Simulation summary

We ran r2SCAN meta-GGA on an interstitial Ni atom (Ni_i) in ZrCuSiAs-type AsLaMnO (P4/nmm, tetragonal) and found that its binding energy of one added Ni atom is -1.95 eV, its volume that one added Ni atom takes up is 12.4 Å³ and its change of the cell's net moment with one Ni atom added is 0.00 μB.

We ran GGA-PBEsol on an interstitial Ni atom (Ni_i) in monoclinic C5Ti5V (C2/m, monoclinic) and found that its binding energy of one added Ni atom is -2.48 eV, its volume that one added Ni atom takes up is 8.8 Å³ and its change of the cell's net moment with one Ni atom added is 0.00 μB.

We ran r2SCAN meta-GGA on an interstitial Ni atom (Ni_i) in cubic Al3CZr3 (Fd-3m, cubic) and found that its binding energy of one added Ni atom is -1.33 eV, its volume that one added Ni atom takes up is 12.6 Å³ and its change of the cell's net moment with one Ni atom added is 0.00 μB.

We ran r2SCAN meta-GGA on an interstitial Ni atom (Ni_i) in triclinic CaGd4O7 (P-1, triclinic) and found that its binding energy of one added Ni atom is -3.39 eV, its volume that one added Ni atom takes up is 8.2 Å³ and its change of the cell's net moment with one Ni atom added is 0.00 μB.

When an interstitial Ni atom (Ni_i) in tetragonal Cs2K2O5Te (P42/mnm, tetragonal) is calculated with r2SCAN meta-GGA (remark: with the framework broken), the binding energy of one added Ni atom is -1.56 eV.

When interstitial Ni in MgCd3Te4 (P-43m) is calculated with r2SCAN+rVV10, the binding energy of one added Ni atom is -1.93 eV, the volume that one added Ni atom takes up is 3.0 Å³ and the change of the cell's net moment with one Ni atom added is 0.00 μB.

When interstitial Ni in InIr2O6 (P21/m) is calculated with r2SCAN meta-GGA (remark: may include the filling of a band), the binding energy of one added Ni atom is 0.05 eV.

When an interstitial Ni atom (Ni_i) in triclinic Fe6LaMo6O36Sr11 (P1, triclinic) is calculated with r2SCAN+U, the binding energy of one added Ni atom is -3.24 eV, the volume that one added Ni atom takes up is 16.2 Å³ and the change of the cell's net moment with one Ni atom added is -2 μB.

When an interstitial Ni atom (Ni_i) in hexagonal C3GaV4 (P63/mmc, hexagonal) is calculated with DFT-LDA, the binding energy of one added Ni atom is -1.36 eV, the volume that one added Ni atom takes up is 9.1 Å³ and the change of the cell's net moment with one Ni atom added is 0.00 μB.

When interstitial Ni in Nb5Si3 (P63/mcm) is calculated with r2SCAN meta-GGA, the binding energy of one added Ni atom is 0.01 eV, the volume that one added Ni atom takes up is 10.2 Å³ and the change of the cell's net moment with one Ni atom added is 0.00 μB.

We ran GGA-PBEsol on an interstitial Ni atom (Ni_i) in rhombohedral AuC2Hf4N (R-3m, rhombohedral) and found that its binding energy of one added Ni atom is -0.45 eV, its volume that one added Ni atom takes up is 8.4 Å³ and its change of the cell's net moment with one Ni atom added is 0.00 μB.